1. chalcopyrite CuBS2, substitutional I impurity at the S site (I_{S}), 1 of 16 replaced: MACE-MPA-0+D3(BJ) (machine-learned potential) ΔE_sub 2.21 eV
2. ordered Zr0.5Ti0.5Si, (100)-cut slab, ~8 Å thick, indexed on the ordered crystal's axes: WC DOS within ~0.2 eV of EF 0.596 states/eV per atom
3. GeSi5 in Imm2, (100) surface, 3.9 Å film, hydrogen-capped: DFT-LDA valence band maximum below the vacuum level 5.22 eV
4. ordered W0.8Mo0.2 in R-3m, rhombohedral, substitutional Nb impurity at the Mo site (Nb_{Mo}), 1 of 7 replaced: r2SCAN meta-GGA DOS within ~0.4 eV of EF 0.450 states/eV per atom